DFT results

Zr3Fe8Al (R3m) by PBE -> cell parameter a 4.906 Å, length of lattice vector c 24.03 Å
Sb4SeS (P-3m1) by r²SCAN+D3(BJ) -> theoretical band-gap energy 0.0 eV
CsSrI3 (Pm-3m) by TPSS -> theoretical lowest direct band-gap energy E_dir 4.262 eV
ordered W0.75Mo0.25N (P3m1) by PBEsol (remark: doubtful: it includes the strain energy of another functional's geometry) -> formation energy -0.2 eV atom⁻¹
cubic PbHfO3 (Pm-3m) by PBE -> bulk modulus B 165 GPa [experiment: PbHfO3 (orthorhombic perovskite, Pbam): bulk modulus 142 GPa]
ZrP2S6 (Fdd2), ε_biax = +1.2% in the (100) plane by PBE -> theoretical band-gap energy 2.0 eV
CsCl-type MgAg, biaxially strained by +3% in the (001) plane, cell otherwise fixed by PBE (remark: without LO-TO splitting) -> highest optical phonon frequency at Γ 173 cm-1
ZrNbC2 (R-3m) by LAK -> theoretical band-gap energy 0.0 eV